formula; symmetry; theory; result
La2Rh3PtP4; P-4m2; r2SCAN; "Rh–P nearest-neighbor distance 2.36 Å; Pt–P nearest-neighbor distance 2.51 Å; La–P nearest-neighbor distance 3.15 Å"
Ho₆O₁₂W; R-3, rhombohedral; r2SCAN; elastic constant C15 7.7 GPa